orthorhombic distrontium silicide by PBE → computed band gap 0.38 eV
SnZrHf₂O₈ in P1, +0.8% uniaxial strain along [001] by vdW-DF-C09 → energy relative to the unstrained cell 0.569 meV/atom, uniaxial stress, positive in tension 1.786 GPa